First-principles data

Ca2Cu4AuGe3 (space group P-4m2, no. 115); DFT (r2SCAN); total DOS at the Fermi energy calculated with SOC: 0.36 per eV per atom
K3Pb4Cl12 (space group Im-3, no. 204); r2SCAN+rVV10; total DOS at the Fermi energy calculated with SOC: 0.21 per eV per atom
Li6PaO6 (space group R-3m, no. 166); DFT (r2SCAN); total DOS at the Fermi energy calculated with SOC: 0.29 per eV per atom
Y2ZrPt2 (space group P4/mbm, no. 127); DFT (r2SCAN); total DOS at the Fermi energy calculated with SOC: 0.95 per eV per atom; cohesive energy including spin-orbit coupling: 5.82 eV/atom
HfTiSbAs (space group P63mc); DFT (r2SCAN); total DOS at the Fermi energy calculated with SOC: 0.31 per eV per atom
Tl2WBr8 (space group C2/m); r2SCAN+rVV10; total DOS at the Fermi energy calculated with SOC: 0.25 per eV per atom
SrPd2Sn4 (space group Pnma, no. 62); DFT (r2SCAN); total DOS at the Fermi energy calculated with SOC: 0.41 per eV per atom
Ta3V3Pt2 (space group Pmm2); DFT (r2SCAN); total DOS at the Fermi energy calculated with SOC: 0.70 per eV per atom; cohesive energy including spin-orbit coupling: 6.31 eV/atom
Ag3Au13 (space group Amm2, no. 38); DFT (r2SCAN); total DOS at the Fermi energy calculated with SOC: 0.25 per eV per atom
Sr8Pd5Au (space group I-4, no. 82); DFT (r2SCAN); total DOS at the Fermi energy calculated with SOC: 0.41 per eV per atom
Sr2CaSn5 (space group Cmcm, no. 63); DFT (r2SCAN); total DOS at the Fermi energy calculated with SOC: 0.38 per eV per atom
In2GaSn (space group Fm-3m, no. 225); DFT (r2SCAN); total DOS at the Fermi energy calculated with SOC: 0.44 per eV per atom